Calculated properties

Calculations on Mg3BN3 (P4/mmm) with HISS yield a theoretical smallest direct gap of 2.302 eV.
Calculations on W$_2$VTi (P4/mmm) with HSE12 (remark: without LO-TO splitting) yield a highest zone-center phonon frequency of 298 cm-1.
Calculations on PbHf$_2$C MAX phase with DFT-r2SCAN yield a lowest optical phonon at the zone centre (negative if imaginary) of 44.73 cm⁻¹.
Calculations on Z-phase TaCrN (P4/nmm) with HISS yield a lowest optical phonon at the zone centre (negative if imaginary) of 117.8 cm⁻¹.
With PET-OMAD-S (machine-learned potential), we obtain for V2MoSi (P42/mmc) a volume of 13.2 Å³/atom.
Calculations on CsRbK4Te2H2 (I4/mmm) with PET-MAD-S 1.6 (machine-learned potential) yield a volume of 32.9 Å³/atom.
Calculations on Sn$_2$Ge$_2$Se$_3$Te (Pm) with r2SCAN+rVV10 yield a lattice constant a of 4.714 Å, a lattice constant b of 4.025 Å, a lattice constant c of 11.37 Å, a density of 5.752 g/cm³, a mean distance to the nearest neighbour of 2.652 Å and a β of the conventional cell of 90.02 °.
With MS-B86bl, we obtain for GaHf$_2$C (R$\bar{3}$m) (uniaxial strain ε = +0.75% along [11$\bar{2}$0]) a theoretical band gap of 0.00 eV.
With DFT-r2SCAN, we obtain for MoPAs (Cmc2$_1$) (-1.5% (001) biaxial strain) a lowest optical phonon at the zone centre (negative if imaginary) of 148.7 cm⁻¹.
With rev-vdW-DF2, we obtain for Ga$_2$TeS (R3m) (pressure: 4 GPa) a volume of 23.8 Å³/atom.
Calculations on WTi$_2$Mg (P4/mmm) with SevenNet-0 (machine-learned potential) (remark: doubtful: it relaxed to a cell whose proportions differ from the given one's by over 8%) yield a volume of 17.6 Å³/atom.
With MACE-MPA-0 (machine-learned potential), we obtain for Y2Sc2O (P4/mmm) (remark: without LO-TO splitting) a highest zone-center phonon frequency of 310 cm-1.
With DFT-r2SCAN, we obtain for D022 Pd$_3$Nb (I4/mmm) a lowest optical phonon at the zone centre (negative if imaginary) of 147.9 cm⁻¹.
With DFT-HSE06, we obtain for LiZn2ScSe4 (I-42m) (at 1.5 GPa) (remark: without LO-TO splitting) a highest zone-center phonon frequency of 369 cm-1.
Calculations on Ag$_2$BaSe$_2$ (P$\bar{3}$m1) with DFT-PBEsol yield a volume of 25.3 Å³/atom.
With DFT-PBEsol, we obtain for Ti$_2$Hf$_2$N$_3$ (I4/mmm) a formation energy of -1.66 eV/atom.
Calculations on CdCaOS (P6$_3$mc) with r2SCAN+D4 yield a volume of 19.3 Å³/atom.
Calculations on As2S2Se (R3m) with r2SCAN+D3(BJ) (remark: doubtful: two programs disagree under rev-vdW-DF2) yield a mean electron effective mass of 0.22 m_e.
Calculations on Ta$_4$CN (P$\bar{3}$m1) with BEEF-vdW yield a density of states within about 0.2 eV of the Fermi level of 0.375 states/eV per atom.
With DFT (LDA), we obtain for BaSrPdAg (Amm2) (+2% biaxial strain in the (001) plane) a volume of 29.1 Å³/atom.
Calculations on SnIn$_4$O$_8$ (C2/m) (uniaxial strain ε = -0.8% along [001]) with DD-RSH-CAM yield a theoretical smallest direct gap of 4.122 eV.
Calculations on Ti$_2$N$_2$O (I4/mmm) with PBEsol on HSE06 bands + spin-orbit coupling yield an electron mobility at 300 K (mean over directions) of 303.3 cm²/(V s), an electron mobility at 300 K (in the basal plane) of 454.0 cm²/(V s), an electron mobility at 300 K (along c) of 1.905 cm²/(V s), a hole mobility at 300 K (mean over directions) of 134.2 cm²/(V s), a hole mobility at 300 K (in the basal plane) of 200.4 cm²/(V s) and a hole mobility at 300 K (along c) of 1.806 cm²/(V s).
With DFT-PBEsol, we obtain for IrTaCa (P4/nmm) a lowest optical phonon at the zone centre (negative if imaginary) of 104.3 cm⁻¹, a resistivity from phonons at 300 K (in the basal plane) of 11.25 μΩ cm, a resistivity from phonons at 300 K (along c) of 65.60 μΩ cm, an electron-phonon coupling constant λ of 0.211 and an electrons' mean free path at 300 K of 10.42 nm.
With SevenNet-l3i5 (machine-learned potential), we obtain for Y2ZrIn2 (Immm) (remark: doubtful: it relaxed to a cell whose proportions differ from the given one's by over 8%) a volume of 27.3 Å³/atom.
With r2SCAN+D3(BJ), we obtain for KRbCsP (F$\bar{4}$3m) a theoretical smallest direct gap of 1.756 eV.
With DFT-r2SCAN, we obtain for Sn$_9$Si (R3m) (+3% (0001) biaxial strain) a volume of 35.3 Å³/atom.
Calculations on Sn$_2$In$_7$ (P$\bar{3}$1m) ((11$\bar{2}$0) in-plane biaxial strain of +1.6%, no out-of-plane cell relaxation) with DFT-HSE06 yield a lowest optical phonon at the zone centre (negative if imaginary) of 28.50 cm⁻¹.
With DFT-PBEsol, we obtain for fcc Ir (Fm-3m) (-0.75% uniaxial strain along [111]) a phonon-limited resistivity at 300 K of 4.2 μΩ cm. Measurements on unstrained Ir (fcc, Fm-3m) find a resistivity of 5.3 μΩ cm (273 K).
Calculations on Sn$_4$Mn$_4$In$_3$Li (I4mm) with DFT-PBEsol yield a density of states within about 0.4 eV of the Fermi level of 0.659 states/eV per atom, a spin polarisation near the Fermi level of -17.37 %, a shear modulus (Hill average) of 28.66 GPa, a Young's modulus (Hill average) of 71.81 GPa, a highest zone-centre vibration of the computed cell of 326.9 cm⁻¹ and a largest spin moment on one atom of 3.009 μB.
With PBEsol0, we obtain for In2CdF4 (I4/mmm) (+1.2% biaxial strain in the (001) plane) a theoretical smallest direct gap of 2.506 eV.
Calculations on GaCu$_2$BTe$_4$ (I$\bar{4}$) (uniaxial strain ε = +1% along [100]) with DFT-r2SCAN (remark: doubtful) yield a mean electronic relative permittivity of 11.32 and a long-wavelength refractive index (mean over directions) of 3.365.
Calculations on SnGeSi$_6$ (Pmm2) with DFT (LDA) yield a volume of 21.3 Å³/atom.